Calculated properties

Within DFT (r2SCAN), Cr substituting for B in Mg3BN3 (P63/mmc) (1 in 8) is found to have a M_tot per cell of 3 Bohr magnetons.